DFT results

crystal	space group	method	result
monoclinic CuAsP	#14	DFT-r2SCAN	principal EFG component Vzz at the Cu site 4.51 ×10²¹ V/m²; copper electric field gradient (EFG) asymmetry parameter 0.54; magnitude of the Cu quadrupole coupling constant 24.0 MHz; highest Cu NQR frequency 12.5 MHz; principal EFG component Vzz at the As site -23.0 ×10²¹ V/m²; arsenic electric field gradient (EFG) asymmetry parameter 0.65
K3Pu3VS8	R-3m	r²SCAN+rVV10	magnetization M 1.1 μ_B/atom
Y3HfAs4	Cmmm	DFT-r2SCAN	yttrium 4d density of states at the Fermi energy per eV per yttrium atom 0.26; hafnium 5d density of states at the Fermi energy per eV per hafnium atom 0.52; arsenic 4s density of states at the Fermi energy per eV per arsenic atom 0.003; arsenic 4p density of states at the Fermi energy per eV per arsenic atom 0.075
6-MnP4	P-1	DFT-r2SCAN	C11 342 GPa; C12 84.4 GPa; C13 40.2 GPa; C22 313 GPa; C23 43.4 GPa; C33 313 GPa
Rb2OsO2F4	C2/m	DFT-r2SCAN	theoretical spin-orbit-corrected direct band-gap energy 1.64 eV
cubic TaTi₃N	#221	DFT-r2SCAN	ε1 at 633 nm -0.45; imaginary dielectric function ε2(633 nm) 23
monoclinic Mg(ClO₄)₂·4H₂O	#12	DFT-HSE06	theoretical energy gap 7.6 eV
rhombohedral NiTi₃Sb₂P₆O₂₄	#146	r²SCAN+U	valence band edge splitting ΔEv between spin channels 2.47 eV; opposite-spin CBM relative to the overall CBM 0.04 eV